The (Sn_Hf–Cuᵢ) defect complex in monoclinic HfO₂ (charge 0, spin 1/2, about C1 symmetry, nucleus: O with 2 Hf at 2.02 to 2.12 Å and 1 Sn at 2.17 Å, 2.17 Å from the atom with the most spin) was studied in r²SCAN on HSE06 geometries (remark: this charge is never the stable one), where its ¹⁷O NQCC equals -1.82 MHz and its spin density integrated over the atom's Voronoi cell equals 0.082 electrons.
Within r²SCAN on HSE06 geometries, the (Hf_Al–La_Al) defect complex in alpha-Al₂O₃ [R-3c, no. 167] (charge 0, spin 1/2, about C3 symmetry, nucleus: O with 2 Al at 1.83 to 1.84 Å, 1 Hf at 2.11 Å and 1 La at 2.48 Å, 2.11 Å from the atom with the most spin, mean of 3 alike) is found to have a ¹⁷O NQCC of -3.47 MHz and a spin density integrated over the atom's Voronoi cell of 0.049 electrons.